A Cl atom (bonded to 3 W of the surface; one of 3 alike) of the adsorbed product of the step TiCl2* → TiCl* + Cl* (earlier: TiCl4 dissociates at its bond to Cl, then the fragment gives Cl to the face) on bare W(110) (coverage 0.88 per nm²) was studied in r2SCAN+rVV10 (remark: the product may have lower forms), where its shortest bond length Cl-W (to the surface) equals 2.50 Å, its longest bond length Cl-W (to the surface) equals 2.59 Å and its height above the adsorbate-free surface's top heavy atom equals 1.9 Å.